| compound | symmetry | method | result |
|---|---|---|---|
| CaLaSn | P4/nmm | DFT (r2SCAN) | electric field gradient Vzz at Ca -2.49 ×10²¹ V/m²; η of the EFG at Ca 0.00; size of the Ca NMR quadrupolar coupling CQ 2.46 MHz; highest zero-field quadrupole resonance frequency of the Ca nuclei 0.527 MHz; electric field gradient Vzz at La 2.02 ×10²¹ V/m²; η of the EFG at La 0.00 |
| HgCu2Ba4Tl2O10 | I4/mmm, tetragonal | r2SCAN+U | electric field gradient Vzz at Tl -90.2 ×10²¹ V/m²; η of the EFG at Tl 0.00; electric field gradient Vzz at Cu -5.03 ×10²¹ V/m²; η of the EFG at Cu 0.00; size of the Cu NMR quadrupolar coupling CQ 26.8 MHz; highest zero-field quadrupole resonance frequency of the Cu nuclei 13.4 MHz |
| PbRbSb | P6_3mc, hexagonal | r2SCAN+rVV10 | electric field gradient Vzz at Rb -1.89 ×10²¹ V/m²; η of the EFG at Rb 0.00; size of the Rb NMR quadrupolar coupling CQ 6.09 MHz; highest zero-field quadrupole resonance frequency of the Rb nuclei 3.04 MHz; electric field gradient Vzz at Pb -19.3 ×10²¹ V/m²; η of the EFG at Pb 0.00 |
| AuCaO2 | C2/m, monoclinic | DFT (r2SCAN) | electric field gradient Vzz at Ca 2.73 ×10²¹ V/m²; η of the EFG at Ca 0.72; size of the Ca NMR quadrupolar coupling CQ 2.69 MHz; highest zero-field quadrupole resonance frequency of the Ca nuclei 0.546 MHz |